Calculated properties

formula; space group; case; method; result
Mn5Ni3As4; Pm; -; r2SCAN; "shear elastic modulus 40 GPa; Young's modulus 105 GPa"
hexagonal YFO; P63/mmc; -; r2SCAN+rVV10; magnetic moment 0.00 μ_B/atom
RbMgHfF7; Cmcm; -; r2SCAN; magnetic moment 0.00 μ_B/atom
trigonal LaAl2Ge2; P-3m1; -; r2SCAN; "ρ 4.99 g/cm³; E_compound − E_competing phases -33 meV/atom; cohesive energy 4.32 eV per atom; DOS(E_F) 0.35 per eV per atom"
monoclinic Ba2V3O9; P21; species: O2; r2SCAN+rVV10; "ΔE for O2 release 4.75 eV per molecule; weight fraction released as O2 in the first step 2.0 %"
monoclinic Tl2CuF4; P21/c; -; r2SCAN+rVV10; "maximum atomic magnetic moment μ_max 0.76 μ_B; J_s 0.10 T; magnetic energy difference ΔE = E_other − E_FM (lowest-energy other order) 0.0 meV per magnetic atom"
trigonal digallium monoxide; P-3m1; -; r2SCANh; V/N 15.7 A^3/atom
tetragonal Mn2FeNi4Al; P4/mmm; -; r2SCAN; magnetic moment 1.69 μ_B/atom